Simulation summary

beta-Si₃N₄, C-P pair (C_Si–P_Si), charge 0, C1 symmetry, local vibrational mode: the 2nd highest of 4, mostly of atoms other than the defect's P and C, in a phonon gap | HSE06 at r2SCAN's lattice (remark: its lab check passed, but had no case like this) | harmonic frequency: 835 1/cm
silylated amorphous SiO₂ at coverages of 2.1 nm⁻² for OSi(CH3)3 and 2.1 nm⁻² for OH, band of the antisymmetric C-H stretch of CH3 bonded to Si (18 modes per cell), A_cell = 1.5 nm² | r2SCAN+rVV10 (remark: such values missed their lab check in r2SCAN+rVV10; one small patch, and a learned potential made the glass) | intensity-weighted band centre (harmonic): 3098 1/cm | anharmonic frequency (Morse estimate): 2972 1/cm | harmonic frequency with H replaced by D: 2291 1/cm
diamond cubic Si, N-O pair (N_Si–Oᵢ), charge -1, C1 symmetry, local vibrational mode: the 4th highest of 4 | r²SCAN | harmonic frequency: 632 1/cm | harmonic wavenumber after ¹⁶O → ¹⁸O isotopic substitution of the defect's oxygen: 628 1/cm | harmonic LVM frequency (defect nitrogen as ¹⁵N instead of ¹⁴N): 631 1/cm
monoclinic HfO2 (P21/c), Nb on Hf's site next to interstitial H, charge 0, C1 symmetry, local vibrational mode: the highest of 3, mainly a stretch of Nb-H | r²SCAN | harmonic frequency: 1944 1/cm | harmonic wavenumber with deuterium substituted for the hydrogen atom of the defect: 1385 1/cm